a Pca2_1 Hf0.5Zr0.5O2 (001) slab in vacuum (4 cation layers) (polarization along c, alternating Hf and Zr planes, 1×2 supercell, 1 O²⁻ moved from the negative to the positive surface per 53 Å² cell) was studied in r2SCAN+rVV10 (remark: not checked against measurements; it may have no barrier to the lower form; only metastable), where its average cation Bader charge in cation layer 1 (counted from the positive polar surface) equals 2.58 e, its average cation Bader charge in cation layer 2 (counted from the positive polar surface) equals 2.65 e, its average cation Bader charge in cation layer 3 (counted from the positive polar surface) equals 2.66 e and its average cation Bader charge in cation layer 4 (counted from the positive polar surface) equals 2.59 e.
Within r2SCAN+rVV10, a free-standing (011) film of 8 cation layers cut from polar orthorhombic (Pca21) ZrO2 (polar axis c, with 3 HF taken up on each face per 38 Å² cell) (remark: not checked against measurements) is found to have an average cation Bader charge in cation layer 1 (counted from the positive polar surface) of 2.71 e, an average cation Bader charge in cation layer 2 (counted from the positive polar surface) of 2.69 e, an average cation Bader charge in cation layer 3 (counted from the positive polar surface) of 2.68 e, an average cation Bader charge in cation layer 4 (counted from the positive polar surface) of 2.68 e, an average cation Bader charge in cation layer 5 (counted from the positive polar surface) of 2.68 e and an average cation Bader charge in cation layer 6 (counted from the positive polar surface) of 2.68 e.
a slab model of the tetragonal HfO2 (101) surface (P42/nmc, free-standing, 5 cation layers) (clean surfaces, biaxial strain ε = -3%, indices of the 3.6 × 3.6 × 5.2 Å bulk cell) was studied in r2SCAN+rVV10 (remark: not checked against measurements), where its average net cation charge from Bader analysis in cation layer 1 from the surface, mean of both surfaces equals 2.67 e, its average net cation charge from Bader analysis in cation layer 2 from the surface, mean of both surfaces equals 2.68 e and its average net cation charge from Bader analysis in cation layer 3 from the surface, mean of both surfaces equals 2.67 e.